Relaxed structures from a DFT study of Ge on Si's site near the interface of SiO2 on Si0.5Ge0.5(001) strained to Si

They can include metastable forms and reference structures, such as a clean host or a free molecule. Learned potentials proposed many of the starting structures, and made any amorphous part.

A periodic cell (Ge45H6O69Si88, charge -1, net moment 1 μB), relaxed in HSE06:
208
Lattice="10.8886 0 0 0 10.8886 0 0.5626 0.159 30.5215" pbc="T T T"
O 2.87 8.145 0.149
O 8.376 2.664 0.273
Si 4.411 4.151 0.642
Si 1.698 7.076 0.609
Si 1.335 1.218 0.728
Si 3.939 9.301 0.657
Si 7.287 1.538 0.789
Si 7.514 7.344 0.796
Si 9.145 9.101 0.771
Si 9.444 3.773 0.869
Si 2.812 5.392 1.882
Si 8.317 5.485 2.023
Ge 0.142 8.225 1.982
Ge 5.627 8.219 1.969
Si 2.812 10.855 2.028
Ge 5.72 2.795 2.066
Si 8.28 10.812 2.136
Ge 0.114 2.617 2.186
Ge 4.206 6.758 3.329
Ge 4.215 1.381 3.375
Si 1.546 4.073 3.4
Ge 9.716 6.787 3.449
Si 7.025 4.154 3.491
Si 1.494 9.539 3.454
Si 6.885 9.547 3.502
Ge 9.619 1.259 3.578
Si 2.89 2.763 4.797
Ge 5.56 5.425 4.848
Si 2.879 8.169 4.757
Si 8.309 8.192 4.801
Si 8.323 2.766 4.865
Ge 0.18 5.381 4.859
Ge 0.147 10.798 4.944
Ge 5.534 10.889 4.884
Ge 1.556 1.378 6.236
Si 4.191 4.077 6.248
Ge 1.578 6.804 6.226
Ge 6.985 6.821 6.235
Si 4.153 9.502 6.23
Ge 6.971 1.389 6.258
Si 9.665 4.059 6.268
Si 9.606 9.477 6.284
Si 2.872 5.409 7.648
Si 8.303 5.396 7.619
Ge 0.151 8.165 7.641
Ge 5.579 8.213 7.636
Si 2.841 10.841 7.63
Si 8.289 10.855 7.646
Ge 0.16 2.741 7.67
Ge 5.587 2.772 7.659
Ge 4.179 1.353 9.015
Ge 9.645 6.763 9.03
Si 1.515 9.521 9.046
Ge 9.629 1.346 9.067
Si 1.554 4.076 9.058
Si 6.993 4.09 9.058
Ge 4.201 6.806 9.063
Si 6.954 9.544 9.056
Si 2.89 2.744 10.441
Ge 11.037 5.379 10.449
Si 2.854 8.211 10.447
Si 8.302 8.171 10.387
Ge 5.554 10.883 10.442
Si 8.306 2.757 10.467
Ge 5.608 5.411 10.465
Ge 11.026 10.834 10.47
Ge 1.567 1.35 11.846
Ge 1.547 6.776 11.842
Si 9.595 9.475 11.812
Si 4.162 9.573 11.848
Ge 6.918 1.399 11.87
Si 4.222 4.067 11.858
Si 9.661 4.066 11.876
Ge 7.012 6.814 11.86
Ge 11.074 2.731 13.246
Si 2.914 5.404 13.241
Ge 10.963 8.121 13.201
Ge 5.584 8.25 13.184
Si 8.223 10.795 13.162
Si 8.341 5.412 13.273
Si 2.865 10.883 13.316
Ge 5.557 2.791 13.364
Ge 9.611 1.245 14.484
Si 1.595 4.075 14.639
Ge 4.266 6.85 14.608
Si 1.462 9.447 14.553
Si 7.02 4.146 14.723
Ge 9.638 6.782 14.745
Si 6.91 9.544 14.659
Ge 4.164 1.395 14.821
Si 8.374 2.656 15.934
Si 10.931 10.718 15.85
Si 2.808 8.168 15.956
Ge 11.132 5.39 16.069
Ge 5.816 5.704 16.098
Si 8.254 8.237 16.058
Si 3.013 2.998 16.211
Ge 5.62 10.89 16.173
O 1.063 0.865 16.605
Si 10.07 3.614 17.21
Si 4.232 4.601 17.345
Si 9.424 9.752 17.341
Si 7.323 1.177 17.406
Si 1.836 6.578 17.377
Si 3.988 9.591 17.354
Si 0.79 2.012 17.71
O 2.283 2.658 17.698
Ge 6.947 7.169 17.749
O 3.073 5.637 17.902
O 8.416 10.937 17.899
H 3.078 10.534 18.061
O 5.028 3.984 18.629
H 9.617 4.011 18.556
O 6.834 2.037 18.711
O 1.117 7.212 18.697
O 9.993 8.954 18.662
Si 5.349 8.534 18.88
O 11.211 1.258 19.064
Si 6.327 3.414 19.387
Si 10.644 7.674 19.416
O 7.54 4.496 19.479
O 9.612 6.413 19.452
Si 8.025 6.051 19.637
O 5.959 9.82 19.727
O 4.776 7.516 20.045
Si 10.909 1.258 20.639
O 5.83 3.089 20.879
O 11.046 8.156 20.908
O 9.32 1.189 21
O 4.633 0.765 21.232
O 0.637 2.618 21.221
O 7.768 6.434 21.212
Si 5.643 10.396 21.207
O 0.687 10.794 21.246
O 3.236 2.948 21.49
Si 4.588 7.666 21.647
Si 4.69 2.31 21.706
O 7.028 10.904 21.841
O 1.603 4.968 21.92
Si 10.924 9.447 21.867
O 3.067 7.26 22.003
Si 8.585 0.254 22.109
Si 1.781 3.349 22.079
O 4.941 9.199 22.05
O 9.343 9.715 22.119
O 5.559 6.691 22.489
Si 7.075 6.167 22.654
Si 2.34 6.081 22.831
O 7.117 4.587 23.034
O 5.152 2.437 23.26
O 0.769 9.17 23.269
O 8.732 0.954 23.549
O 1.555 2.834 23.589
O 3.476 5.257 23.635
O 1.344 6.713 23.924
O 7.763 6.989 23.87
Ge 6.246 3.505 24.084
H 2.01 3.251 24.324
Si 0.685 8.086 24.457
O 10.052 7.772 24.816
Si 8.149 1.168 25.031
O 7.272 2.524 25.064
O 5.369 4.48 25.216
Si 3.915 5.162 25.176
Si 8.616 7.215 25.227
O 7.258 10.759 25.452
O 2.765 4.223 25.836
O 3.994 6.622 25.838
O 1.423 8.656 25.754
O 9.41 1.394 26.013
O 8.767 5.798 26.009
O 7.965 8.327 26.214
O 5.46 8.828 26.232
H 2.839 10.643 26.397
Si 6.91 9.533 26.459
O 0.803 2.679 26.685
Si 4.547 7.676 26.935
Si 2.161 9.463 26.945
Si 2.073 3.563 27.141
Si 10.199 2.219 27.151
O 9.383 3.591 27.465
Si 9.007 5.174 27.487
O 3.27 8.438 27.575
O 3.174 2.621 27.843
O 5.35 4.137 27.932
O 5.413 6.817 28.008
O 1.077 9.945 28.043
O 6.93 10.165 27.952
O 1.66 4.757 28.13
O 10.229 6.007 28.177
O 5.407 1.442 28.284
O 7.637 5.369 28.315
O 10.373 1.184 28.387
Si 4.614 2.823 28.543
Si 6.054 5.446 28.599
Si 6.181 0.224 29.034
Si 0.605 5.524 29.081
Si 11.035 10.758 29.089
O 9.928 9.751 29.711
O 1.421 6.715 29.801
H 7.778 7.262 29.888
O 5.121 10.207 29.852
O 7.266 0.916 29.997
O 4.446 3.149 30.116
O 10.901 4.478 30.14
O 5.783 5.384 30.198
H 2.498 2.271 30.264
O 0.996 0.325 30.373

A periodic cell (Ge89H12O138Si177), relaxed in HSE06:
416
Lattice="10.8886 10.8886 0 -10.8886 10.8886 0 0.5626 0.159 30.5215" pbc="T T T"
O -8.03 8.148 0.151
O 2.866 8.156 0.155
O -2.513 2.666 0.275
O -2.521 13.552 0.273
Si 1.7 7.075 0.599
Si -6.953 9.302 0.64
Si 3.941 9.311 0.643
Si -6.485 15.041 0.622
Si 4.408 15.038 0.633
Si 1.691 17.958 0.596
Si -9.564 12.096 0.709
Si 1.329 12.097 0.71
Si -3.379 7.334 0.783
Si -1.746 9.101 0.756
Si -3.606 12.417 0.774
Si 7.29 12.419 0.775
Si -1.446 14.661 0.85
Si -3.38 18.221 0.78
Si -1.745 19.986 0.753
Si -1.44 3.776 0.857
Si 2.819 5.399 1.879
Si 2.816 16.285 1.879
Si -2.573 5.485 2.022
Ge -5.265 8.212 1.952
Ge 0.135 8.22 1.971
Ge 5.626 8.214 1.952
Si -8.078 10.857 2.018
Si 2.814 10.86 2.023
Ge -5.18 13.672 2.044
Si -2.574 16.372 2.019
Ge 0.133 19.105 1.972
Si -2.601 10.814 2.13
Si 8.292 10.813 2.128
Ge 5.714 13.668 2.051
Ge 0.122 2.619 2.171
Ge 0.119 13.508 2.166
Ge -6.68 6.762 3.322
Ge 4.21 6.764 3.322
Si 1.547 4.073 3.388
Ge -1.172 6.787 3.443
Si -9.399 9.534 3.435
Si 1.491 9.536 3.436
Ge -6.676 12.27 3.366
Ge 4.216 12.27 3.372
Si 1.544 14.959 3.387
Ge -1.174 17.672 3.443
Si -3.875 4.144 3.475
Si -4.006 9.543 3.483
Si 6.886 9.544 3.484
Si -3.878 15.031 3.471
Ge -1.258 12.155 3.563
Ge 9.632 12.153 3.565
Ge 0.185 5.384 4.848
Si -8.014 8.168 4.758
Si -2.584 8.188 4.804
Si 2.875 8.168 4.758
Si -8.003 13.648 4.8
Si 2.885 13.648 4.801
Ge -5.326 16.316 4.835
Ge 0.184 16.271 4.848
Ge 5.561 16.316 4.837
Si -2.583 19.075 4.804
Si -2.569 2.758 4.86
Ge 0.151 10.802 4.929
Ge -5.352 10.892 4.867
Ge 5.54 10.891 4.87
Si -2.571 13.647 4.858
Ge 0.152 21.688 4.93
Ge -3.912 6.813 6.23
Ge 1.574 6.799 6.223
Si -6.731 9.511 6.216
Si 4.158 9.511 6.217
Ge -9.337 12.258 6.232
Ge 1.551 12.258 6.232
Si -6.694 14.973 6.236
Si 4.194 14.973 6.238
Ge -3.912 17.701 6.23
Ge 1.573 17.687 6.223
Si -1.221 4.065 6.251
Si -1.277 9.486 6.272
Ge -3.923 12.27 6.252
Ge 6.967 12.271 6.253
Si -1.222 14.953 6.251
Si -1.276 20.373 6.273
Si -2.576 5.402 7.623
Ge -5.315 8.21 7.631
Ge 0.146 8.162 7.636
Ge 5.574 8.209 7.632
Si -8.039 10.847 7.635
Si 2.849 10.847 7.635
Si -2.577 16.289 7.624
Ge 0.147 19.049 7.637
Ge 0.156 2.737 7.663
Si 2.879 5.415 7.655
Si -2.593 10.86 7.653
Si 8.297 10.86 7.654
Ge 0.154 13.626 7.663
Ge -5.305 13.657 7.651
Ge 5.584 13.657 7.653
Si 2.878 16.304 7.656
Ge -1.238 6.767 9.036
Si -3.938 9.54 9.05
Si 1.513 9.517 9.038
Si 6.95 9.54 9.05
Ge -6.704 12.248 9.019
Ge 4.184 12.248 9.019
Ge -1.238 17.655 9.036
Si 1.514 20.406 9.038
Si 1.549 4.072 9.05
Ge 4.206 6.812 9.068
Ge -1.255 12.24 9.072
Ge 9.635 12.24 9.072
Si -3.9 14.975 9.051
Si 1.548 14.96 9.05
Si 6.989 14.976 9.051
Ge 4.207 17.701 9.068
Si -2.592 8.167 10.399
Si 8.297 8.167 10.399
Ge -5.328 10.892 10.447
Ge 5.56 10.892 10.446
Si -8.003 13.631 10.45
Si 2.885 13.63 10.45
Ge 0.155 5.384 10.452
Si 2.847 8.208 10.459
Ge 0.144 10.838 10.468
Si -2.59 13.643 10.479
Si 8.3 13.645 10.478
Ge -5.273 16.304 10.465
Ge 0.154 16.271 10.452
Ge 5.616 16.306 10.466
Si 2.849 19.098 10.459
Ge 0.146 21.727 10.468
Si -1.29 9.484 11.809
Si 9.601 9.484 11.808
Si -6.723 9.58 11.849
Si 4.164 9.579 11.848
Si -1.226 4.073 11.875
Si 4.224 4.074 11.856
Ge -3.879 6.81 11.873
Ge 1.542 6.775 11.857
Ge -9.323 12.237 11.853
Ge 1.564 12.236 11.852
Ge -3.974 12.289 11.885
Ge 6.915 12.29 11.881
Si -1.228 14.961 11.875
Si 4.224 14.963 11.855
Ge -3.879 17.697 11.871
Ge 1.544 17.663 11.856
Ge 0.067 8.122 13.212
Ge -5.312 8.247 13.191
Ge 5.574 8.244 13.188
Si -2.659 10.8 13.177
Si 8.232 10.803 13.171
Ge 0.176 13.612 13.249
Ge 0.069 19.01 13.21
Ge 0.179 2.726 13.251
Si -2.54 5.415 13.288
Si 2.921 5.406 13.258
Si -8.017 10.889 13.326
Si 2.868 10.887 13.325
Si -2.542 16.303 13.287
Si 2.921 16.294 13.257
Ge -5.338 13.684 13.374
Ge 5.551 13.684 13.371
Ge -1.277 12.138 14.501
Ge 9.614 12.138 14.5
Si 1.595 4.064 14.642
Ge 4.263 6.855 14.625
Si 1.462 9.449 14.555
Si 6.911 9.539 14.649
Si 1.591 14.952 14.638
Ge 4.267 17.741 14.623
Si 1.466 20.337 14.552
Si -3.979 9.54 14.66
Si -3.871 15.036 14.731
Si 7.02 15.032 14.728
Ge -1.249 6.785 14.762
Ge -6.723 12.287 14.834
Ge 4.165 12.286 14.828
Ge -1.247 17.672 14.758
Si 0.051 10.725 15.864
Si -2.517 13.548 15.95
Si 0.056 21.614 15.859
Si 2.801 8.173 15.972
Si 8.374 13.546 15.951
Si 2.807 19.061 15.968
Ge 0.25 5.382 16.071
Ge -5.065 5.711 16.11
Ge 5.819 5.716 16.113
Si -2.64 8.239 16.079
Si 8.253 8.242 16.068
Ge 0.25 16.27 16.072
Si 3.011 2.998 16.227
Ge -5.265 10.885 16.179
Ge 5.623 10.88 16.166
Si 3.007 13.883 16.22
O 1.083 0.883 16.585
O 1.076 11.774 16.589
Si -0.81 3.612 17.223
Si -0.815 14.503 17.225
Si 9.435 9.755 17.349
Si 4.234 15.49 17.346
Si 4.234 4.608 17.358
Si 1.829 6.579 17.386
Si -6.9 9.598 17.365
Si 3.987 9.604 17.359
Si -1.46 9.757 17.357
Si -3.569 12.068 17.416
Si 7.318 12.056 17.404
Si 1.835 17.465 17.378
Si 0.798 2.008 17.716
O 2.288 2.662 17.714
Si 0.796 12.9 17.719
O 2.286 13.553 17.709
Ge -3.942 7.169 17.776
Ge 6.944 7.187 17.765
O 3.071 5.641 17.902
O -2.469 10.945 17.9
O 8.42 10.936 17.892
O 3.075 16.526 17.895
H -7.813 10.553 18.05
H 3.077 10.565 18.038
H -1.245 4.018 18.57
O -5.862 14.875 18.637
H -1.266 14.908 18.568
O 5.024 14.86 18.622
O 1.102 7.207 18.699
O -0.9 8.952 18.672
O -4.061 12.929 18.712
O 6.814 12.904 18.703
O 1.116 18.099 18.691
O -0.889 19.842 18.663
Si -5.543 8.539 18.894
Si 5.341 8.555 18.895
O 0.316 1.232 19.049
O 0.322 12.124 19.054
O -3.338 4.472 19.424
Si -0.252 7.673 19.433
Si -4.56 14.308 19.396
Si 6.327 14.29 19.376
O -1.277 17.305 19.45
Si -0.241 18.562 19.422
O -1.287 6.416 19.474
O -3.347 15.39 19.466
Si -2.861 16.942 19.644
Si -2.865 6.02 19.659
O -4.928 9.827 19.725
O 5.937 9.847 19.735
O 4.766 7.53 20.046
O -6.117 7.523 20.054
Si 0.03 1.251 20.633
Si 0.041 12.147 20.639
O 0.16 8.16 20.918
O -5.049 13.984 20.887
O 5.85 13.988 20.872
O 0.172 19.044 20.907
O -1.547 12.093 21.007
O 9.332 12.072 21.002
O 0.652 2.621 21.182
O -3.128 6.317 21.246
Si -5.237 10.406 21.209
Si 5.647 10.406 21.231
O -10.183 10.793 21.242
O 0.704 10.794 21.249
O -6.249 11.661 21.228
O 0.681 13.51 21.182
O -3.123 17.322 21.213
O 4.657 11.675 21.292
O -7.645 13.845 21.48
O 3.268 13.859 21.526
Si -6.299 7.675 21.66
Si 4.58 7.671 21.651
Si -6.195 13.204 21.709
Si 4.725 13.229 21.738
O -3.847 10.919 21.826
O 7.048 10.886 21.847
O 1.604 4.972 21.904
Si 0.044 9.454 21.877
O 1.612 15.865 21.919
Si 0.056 20.336 21.87
O 3.058 7.268 22.002
O 3.069 18.16 22.016
Si 1.783 3.352 22.059
O -5.935 9.207 22.054
O 4.942 9.2 22.059
O -1.537 9.728 22.122
O 9.364 9.712 22.122
Si 8.602 11.136 22.116
Si -2.293 11.156 22.11
Si 1.796 14.246 22.078
O -5.33 6.697 22.494
O 5.55 6.684 22.478
Si -3.842 6.111 22.69
Si -3.822 17.055 22.655
Si 2.333 6.082 22.824
Si 2.35 16.971 22.838
O -3.772 15.478 23.04
O -3.892 4.554 23.146
O 0.774 9.174 23.279
O -5.739 13.328 23.263
O 5.231 13.412 23.265
O 0.793 20.054 23.267
O 1.544 2.829 23.563
O 3.471 5.26 23.628
O 8.749 11.831 23.557
O -2.159 11.855 23.551
O 1.531 13.722 23.577
O 3.488 16.143 23.633
O 1.334 6.707 23.919
O -3.125 6.947 23.877
O 1.356 17.595 23.938
O -3.142 17.89 23.865
Ge -4.647 14.397 24.088
Si 6.22 14.383 24.102
H 2 3.239 24.302
H 1.975 14.132 24.323
Si 0.68 8.08 24.458
Si 0.688 18.97 24.453
O -0.845 7.772 24.808
O -0.839 18.657 24.789
O 7.227 13.447 24.943
Si -2.749 12.056 25.031
Si 8.11 12.094 25.006
O -3.627 13.412 25.073
Si 3.906 5.164 25.169
Si -2.273 7.203 25.227
O 5.348 15.23 25.17
O -5.526 15.375 25.217
Si 3.937 15.999 25.165
Si -2.279 18.124 25.213
O -3.638 10.753 25.441
O 7.205 10.81 25.446
O 2.755 4.22 25.823
O 3.981 6.622 25.84
O 1.412 8.637 25.765
O 2.758 15.096 25.824
O 4.072 17.447 25.846
O 1.404 19.541 25.762
O -2.112 5.794 26.023
O -1.494 12.273 26.026
O 9.343 12.335 26.02
O -2.141 16.713 26.011
O -2.932 8.317 26.209
O 7.97 8.373 26.18
O -5.435 8.82 26.226
O 5.454 8.83 26.218
Si -3.985 9.525 26.445
Si 6.895 9.557 26.433
H -8.03 10.617 26.406
H 2.824 10.641 26.379
O 0.789 2.673 26.671
O 0.798 13.555 26.681
Si -6.327 7.653 26.93
Si 4.543 7.681 26.926
Si -8.72 9.441 26.944
Si 2.156 9.461 26.938
Si -0.704 2.225 27.148
Si 2.061 3.557 27.122
Si -0.697 13.108 27.148
Si 2.067 14.443 27.128
O -1.493 3.602 27.506
Si -1.877 5.181 27.502
O -1.504 14.489 27.454
Si -1.889 16.071 27.476
O -7.624 8.391 27.557
O 3.272 8.447 27.576
O -7.726 13.505 27.83
O 3.171 13.509 27.839
O -3.965 10.162 27.94
O 6.921 10.17 27.938
O -5.549 15.028 27.927
O 5.343 15.044 27.932
O -5.46 6.834 28.036
O 5.412 6.823 28.002
O 1.078 9.951 28.044
O 1.65 4.75 28.116
O 1.653 15.64 28.115
O 1.102 20.82 28.061
O -0.662 6.025 28.195
O -0.667 16.903 28.173
O -3.247 5.37 28.331
O -5.486 12.337 28.286
O 5.417 12.35 28.286
O -3.255 16.253 28.316
O -0.519 12.082 28.397
O 10.373 12.054 28.365
Si -6.288 13.714 28.529
Si 4.61 13.724 28.533
Si -4.839 16.337 28.585
Si 6.06 16.343 28.606
Si -4.712 11.111 29.016
Si 6.182 11.12 29.018
Si 0.611 5.525 29.071
Si 11.033 10.746 29.075
Si 0.139 10.759 29.081
Si 0.601 16.41 29.061
O -0.969 9.746 29.701
O 9.923 9.735 29.696
O 1.44 6.709 29.792
O -5.774 10.206 29.839
O 5.119 10.22 29.845
O 1.422 17.594 29.793
H -3.108 7.249 29.876
H -3.111 18.133 29.873
O -3.625 11.789 29.991
O 7.275 11.793 29.99
O 0.026 4.484 30.144
O -6.469 14.046 30.105
O 4.428 14.049 30.109
O 0.01 15.365 30.127
H 2.488 2.246 30.233
O 5.78 5.386 30.19
H 2.492 13.136 30.235
O 5.794 16.27 30.209
O -9.927 11.204 30.386
O 0.975 11.196 30.388
